We ran DFT (LDA) on NiO (#225) and found that its ΔE$_{f}$ is -0.78 eV/atom. As measured, NiO (Fm-3m) has a formation enthalpy of -1.27 eV/atom (NaCl type, 298 K). We ran rev-vdW-DF2 on AsI3 (R-3) (remark: it relaxed far from the starting structure) and found that its ΔE$_{f}$ is -0.19 eV/atom. Measurements on it find a formation enthalpy of -58.2 kJ/mol (D0_5, trigonal, 298 K). We ran rev-vdW-DF2 on θ-Fe$_{4}$Al$_{13}$ and found that its ΔE$_{f}$ is -0.34 eV/atom. We ran RPA on Zr$_{2}$Ag (#139) (geometry optimized with r2SCAN) (remark: from hcp Zr) and found that its ΔE$_{f}$ is -0.10 eV/atom. When Nd$_{3}$Ni$_{13}$B$_{2}$ (#191) is calculated with revPBE+D3, the ΔE$_{f}$ is -0.35 eV/atom. We ran RPA on C14 Laves phase NbFe2 (P63/mmc) (on the r2SCAN structure) and found that its ΔE$_{f}$ is -0.11 eV/atom. In experiments on it, the formation enthalpy is -14.7 kcal/mol (298 K). When CuMnO$_{2}$ (#12) is calculated with DFT-PBE, the ΔE$_{f}$ is -1.21 eV/atom. When MgBr$_{2}$ (#164) is calculated with PET-MAD (a learned potential that was trained on r2SCAN), at its own relaxed structure and not DFT's, the ΔE$_{f}$ is -1.72 eV/atom. As measured, it has a formation enthalpy of -524.3 kJ/mol (hexagonal, 298 K). We ran DFT-PBEsol on K2SiO3 (P21/c) and found that its ΔE$_{f}$ is -2.38 eV/atom. When K2SiO3 (phase not stated) is measured, the formation enthalpy is -365.9 kcal/mol (298 K). When rock-salt LaN (#225) is calculated with AM05, the ΔE$_{f}$ is -1.27 eV/atom. Experimentally, it has a formation enthalpy of -72 kcal/mol, or -1.56 eV/atom (298 K). When zinc-blende GaAs is calculated with DFT (r2SCAN), the ΔE$_{f}$ is -0.45 eV/atom. In the lab, it shows a formation enthalpy of -17 kcal/mol, or -0.369 eV/atom (298 K). When Cr$_{2}$SiO$_{4}$ (#70) is calculated with PBE+D3 (remark: D3 may have made this false), the ΔE$_{f}$ is -2.02 eV/atom.